First-principles data

Q: What does r²SCAN+D3(BJ)-ATM give for MgLu$_{2}$TiO$_{6}$ [No. 14]?
A: The calculated widest DOS gap near the Fermi level E$_{F}$ is 3.785 eV and the calculated energy separation between the highest filled and lowest empty states is 3.785 eV.

Q: What does r²SCAN give for a neutral niobium monovacancy in Nb$_{4}$AlB [No. 124] (24-atom cell)?
A: The N(E) within ~0.4 eV of E$_{F}$ is 0.625 states/eV per atom.

Q: What does HSEsol give for RbZnI3 [C2/m]?
A: The calculated smallest valence-to-conduction band gap at the same k-point is 4.091 eV.

Task: estimate the r²SCAN result for CsHgTlCl$_{6}$ [No. 149].
Answer: a 6.873 Å and unit-cell edge length c 7.799 Å

Task: estimate the r²SCAN result for the (001) surface plane of TiIrGe [No. 62] (14.7 Å film).
Answer: workfunction 4.3 eV

Task: estimate the B3LYP result for Cu$_{2}$ZnSnS$_{4}$ [No. 121].
Answer: calculated widest DOS gap near the Fermi level E$_{F}$ 1.498 eV and calculated energy separation between the highest filled and lowest empty states 1.498 eV

Task: estimate the HSE12s result for bromine incorporated on the iodine sublattice (next to 2 Mg and 1 Sr) in a sheet of SrMg$_{2}$I$_{6}$ (1 in 18).
Answer: VBM depth below vacuum 7.3 eV

Q: What does r²SCAN+D3(BJ) give for a neutral Ag vacancy (site 2 of 2) in PdAg2 [Pnma] (36-atom cell)?
A: The N(E) within ~0.4 eV of E$_{F}$ is 0.338 states/eV per atom.